At the GFN1-xTB (tight binding) level, ordered Ge₀.₅₆₂₅Si₀.₄₃₇₅ (P3m1) shows a computed max. energy gap near E_F of 0.272 eV and a computed ε(lowest unoccupied) − ε(highest occupied) of 0.272 eV.